Computed values

Cu2HgS2SiTe2 (Fmm2, orthorhombic) / HSE (remark: doubtful: it includes the strain energy of another functional's geometry) / ΔEf: -0.33 eV/atom
C8H8BrNS2 (P21, monoclinic) / r2SCAN+D3(BJ) / ΔEf: -0.07 eV/atom
AsCa4ClSe2 (I4/mmm, tetragonal) / MACE-MPA-0 (machine-learned potential) / ΔEf: -1.87 eV/atom
Cr4AuGeC2 (P-6m2) / HSE / ΔEf: 0.54 eV/atom
Ba3H14SrZn3 (P31m, trigonal) / PBEsol+D3 (remark: doubtful: it includes the strain energy of another functional's geometry) / ΔEf: -0.40 eV/atom
Cl2H5N (Imm2, orthorhombic) / r2SCAN+D3(BJ) / ΔEf: -0.68 eV/atom
BiNa2Rb (Pmmn, orthorhombic) / vdW-DF-cx (remark: doubtful: it includes the strain energy of another functional's geometry) / ΔEf: -0.38 eV/atom
AlCuV (P4/nmm, tetragonal) / WC (remark: doubtful: it includes the strain energy of another functional's geometry) / ΔEf: -0.20 eV/atom
BaSSe2 (P-421m, tetragonal) / r2SCAN+D4 (remark: doubtful: it includes the strain energy of another functional's geometry) / ΔEf: -1.24 eV/atom
Br3Cs2Tl (Immm, orthorhombic) / LDA (remark: doubtful: it includes the strain energy of another functional's geometry) / ΔEf: -1.62 eV/atom
CuGa2S2Sb (I-4m2, tetragonal) / GGA-PBEsol / ΔEf: -0.33 eV/atom
Ca2Ru3O8 (C2/m) / r²SCAN (remark: doubtful) / ΔEf: -1.81 eV/atom